Task: estimate the GGA-PBEsol result for Li on the Ag site in intermetallic ScPt2Ag (I4/mmm) (1/8 substitution).
Answer: density of states within about 0.4 eV of the Fermi level 0.362 states/eV per atom

Task: estimate the HSE06 hybrid DFT result for Na6H2Cl3F (Cm).
Answer: energy of mixing from Na3HF2 and Na3HCl2 in the P-3m1 structure 29.85 meV/atom

Q: What does r2SCAN meta-GGA give for CuRh5Al9 (R3)?
A: The energy of formation is -0.82 eV per atom.

Q: What does GGA-PBEsol give for a (100)-oriented surface of VSiSb (P4/nmm) (d_slab = 5.3 Å)?
A: The surface energy is 1.85 J/m².

Q: What does DFT-LDA give for a neutral Zn vacancy in intermetallic Sr4Zn (Pm-3m) (35-atom simulation cell)?
A: The density of states within about 0.4 eV of the Fermi level is 1.073 states/eV per atom.

Task: estimate the MACE-MPA-0 (machine-learned potential) result for Fe (Fm-3m).
Answer: bulk modulus 64 GPa
In experiments on Fe (Im-3m), the bulk modulus is 170 GPa (293 K).

Task: estimate the HSE06+D3(BJ) result for a sheet of platinum nickel sulfide (PtNiS4) (P2/m) (number of layers: 2).
Answer: theoretical smallest direct gap 1.023 eV

Task: estimate the r2SCAN meta-GGA result for intermetallic Sr2Rh4Ga3Sn (P-4m2).
Answer: lattice constant a 4.393 Å and lattice constant c 10.24 Å

Q: What does PBEsol+DMFT give for a neutral S vacancy (site 6 of 8) in ordered Hf0.5Zr0.25Ti0.25S2 (P3m1) (36-atom simulation cell)?
A: The largest lasting moment of a d shell in the paramagnet is 0.386 μB and the largest instantaneous moment of a d shell is 1.480 μB.

Q: What does PET-OMAD-S (machine-learned potential) give for Au5Cu6Zn (Immm) (remark: without LO-TO splitting)?
A: The top optical phonon is 202 cm⁻¹.

Task: estimate the HSE06 hybrid DFT result for the (10-10) surface of Ti3Ni3Ge2Si (P-62m) (21.3 Å film) (remark: doubtful: it includes the strain energy of another functional's geometry).
Answer: surface energy 2.41 J/m²

Q: What does GGA-PBEsol give for ordered SrMg0.5Cd1.5SbBi (Cm)?
A: The energy of formation is -0.50 eV per atom.

Task: estimate the WC result for a (100)-oriented surface of rubidium lithium fluoride (RbLi2F3) (I4/mmm) (d_slab = 3.9 Å).
Answer: electron affinity 1.07 eV

Task: estimate the HSE06 hybrid DFT result for Nb on the Ta site in orthorhombic LaTaO4 (1/4 substitution).
Answer: lattice constant a 3.937 Å, lattice constant b 14.77 Å, lattice constant c 5.644 Å, mean distance from the doped site to its 6 nearest neighbours 1.983 Å and change in volume per atom -0.154 %

Task: estimate the r²SCAN+rVV10 result for Ni on the Co site (site 1 of 5) in intermetallic Fe3Co5 (P4mm) (1/20 substitution) (remark: doubtful: it includes the strain energy of another functional's geometry).
Answer: substitution energy 0.27 eV

Task: estimate the HSE06 hybrid DFT result for S on the O site (next to 1 W) in huanzalaite (MgWO4) (1/16 substitution).
Answer: substitution energy 4.31 eV